Calculated properties

1. NbSi₆C₇ [#160], +2% biaxial strain in the (0001) plane, other dimensions held: PBE density of states within about 0.4 eV of the Fermi level 0.172 states/eV per atom, energy relative to the unstrained cell 14.17 meV/atom, mean in-plane stress, positive in tension 9.810 GPa
2. Ti₃C₂Si MAX phase, +0.8% biaxial strain in the (0001) plane: PBE density of states within about 0.4 eV of the Fermi level 0.316 states/eV per atom, energy relative to the unstrained cell 1.376 meV/atom, mean in-plane stress, positive in tension 3.096 GPa
3. TiMo2VTe8 [Pm], -1.2% biaxial strain in the (001) plane: vdW-DF-cx density of states within about 0.4 eV of the Fermi level 0.505 states/eV per atom
4. Ti4Al3C6 [P63/mmc], on the lattice of Zr4Al3C6: PBEsol density of states within about 0.4 eV of the Fermi level 0.146 states/eV per atom
5. TaZrN2 [P-6]: WC density of states within about 0.4 eV of the Fermi level 0.361 states/eV per atom
6. Rh₃Te₈ [#148], -1.5% uniaxial strain along [1-100]: PBE density of states within about 0.4 eV of the Fermi level 0.337 states/eV per atom
7. Hf5Pt3Si8 [Pm]: PBEsol density of states within about 0.4 eV of the Fermi level 0.370 states/eV per atom
8. Al₅Nb [#164]: LDA density of states within about 0.4 eV of the Fermi level 0.472 states/eV per atom
9. TaZn2 [P63/mmc]: PBEsol (remark: doubtful) density of states within about 0.4 eV of the Fermi level 0.506 states/eV per atom
10. Mo₂HfN₃ [#12], C2/m order with 50% unlike pairs: r2SCAN density of states within about 0.4 eV of the Fermi level 0.278 states/eV per atom, energy relative to the C2/m order with 33% unlike pairs -41.11 meV/atom
11. face-centered cubic Ru: PBE density of states within about 0.4 eV of the Fermi level 1.118 states/eV per atom, highest zone-centre vibration of the computed cell 141.2 cm⁻¹
12. antiperovskite Mn3GaC [Pm-3m], no spin: PBEsol density of states within about 0.4 eV of the Fermi level 1.514 states/eV per atom, energy relative to the ferromagnetic start 128.6 meV per Mn atom
13. Pd₂Si [#62]: PBEsol density of states within about 0.4 eV of the Fermi level 0.196 states/eV per atom
14. Pu2C3-type La₂C₃, +1.6% biaxial strain in the (001) plane: r2SCAN density of states within about 0.4 eV of the Fermi level 0.619 states/eV per atom
15. Hf3TaTi2N6 [C2/m], -4.5% biaxial strain in the (001) plane: PBEsol density of states within about 0.4 eV of the Fermi level 0.360 states/eV per atom, energy relative to the unstrained cell 90.44 meV/atom, mean in-plane stress, positive in tension -31.95 GPa
16. VWCr₂N₄ [#156]: PBEsol density of states within about 0.4 eV of the Fermi level 0.567 states/eV per atom
17. Mo₂WNbS₈ [#8], -2.4% uniaxial strain along [010]: GFN1-xTB (tight binding) (remark: doubtful: the average over energy may be far from the value at the Fermi level itself, and can even change the other way) density of states within about 0.4 eV of the Fermi level 0.360 states/eV per atom
18. Zr₂GeSiTe₈ [#47]: PBEsol density of states within about 0.4 eV of the Fermi level 0.602 states/eV per atom
19. HfZrCrN3 [P3m1], -0.75% uniaxial strain along [1-100]: r2SCAN density of states within about 0.4 eV of the Fermi level 0.267 states/eV per atom, largest spin moment on one atom 2.340 μB
20. TiMo₂HfO₈ [#10], +1.5% uniaxial strain along [001]: PBEsol+U density of states within about 0.4 eV of the Fermi level 0.114 states/eV per atom, spin polarisation near the Fermi level 99.69 %, largest spin moment on one atom 1.772 μB
21. PdCuNi₂Co₂ [#156]: PBE density of states within about 0.4 eV of the Fermi level 1.175 states/eV per atom, spin polarisation near the Fermi level -67.73 %, largest spin moment on one atom 1.840 μB
22. WHfN₂ [#12]: r2SCAN density of states within about 0.4 eV of the Fermi level 0.303 states/eV per atom
23. Al₂Nb₃Ti₃C₄ [#156], +1% uniaxial strain along [11-20]: PBE density of states within about 0.4 eV of the Fermi level 0.323 states/eV per atom
24. TaRuS4 [P21/c], at 10 GPa: r2SCAN density of states within about 0.4 eV of the Fermi level 0.402 states/eV per atom